formula, symmetry, theory, result
AlPtTe, "P21/c, No. 14", r2SCAN+rVV10, energy of formation -0.66 eV/atom
Ag2Al2STe3, "C2, No. 5", DD-r2SCANH with spin-orbit coupling, calculated band gap 2.38 eV
Hf6LiNO29Zr10, "P1, No. 1", r2SCAN, volume 12.0 Å³/atom
N31Ti24, "C2/m, No. 12", r2SCAN, energy of formation -1.68 eV/atom